At the rev-vdW-DF2//PBE0-D3(BJ) level, the gas-phase reaction Al(hfac)Cl2 → Al(CF3)Cl2 + CF3C(O)CHCO (hfac: hexafluoroacetylacetonate) (remark: not checked against measurements) shows a reaction enthalpy at 298 K of 326.6 kJ/mol.

At the optB88-vdW//PBE0-D3(BJ) level, the gas-phase reaction Ti(CH3CH(CH3)O)4 → Ti(CH3CH(CH3)O)3(CH3CHO) + CH3 (remark: not checked against measurements) shows a reaction enthalpy at 298 K of 323.4 kJ/mol.